Computed values

1. GeSe$_2$ (space group No. 72), (100) slab, Se termination above Ge: r2SCAN+rVV10 outer atoms move out from slab middle (Se) 0.07 Å
2. Pr5Sn3 (space group P63/mcm), (10-11) surface, ending in Sn over half a plane of Pr and Pr: DFT (r2SCAN) outer atoms move out from slab middle (Sn) -0.71 Å
3. Heusler MnCo$_2$Sb, (100) slab, half a layer of MnSb termination above 2 Co: DFT (r2SCAN) outer atoms move out from slab middle (Mn) -0.15 Å, outer atoms move out from slab middle (Sb) -0.04 Å
4. GaBaGe (space group No. 194), (0001) slab, half a layer of Ba termination above Ge: DFT (r2SCAN) outer atoms move out from slab middle (Ba) -0.27 Å
5. GaIr$_2$SrSi (space group No. 129), (112) slab, Si termination above Ir: DFT (r2SCAN) outer atoms move out from slab middle (Si) -0.25 Å
6. Na2OsO4 (space group P-62m), (10-10) surface, ending in O over O and NaOs: DFT (r2SCAN) outer atoms move out from slab middle (O) -0.11 Å
7. CmSi$_2$ (space group No. 141), (101) slab, Cm termination above Si: DFT (r2SCAN) outer atoms move out from slab middle (Cm) -0.35 Å
8. Sb$_3$Se$_4$ (space group No. 166), (0001) slab, Se termination above Sb: r2SCAN+rVV10 outer atoms move out from slab middle (Se) 0.01 Å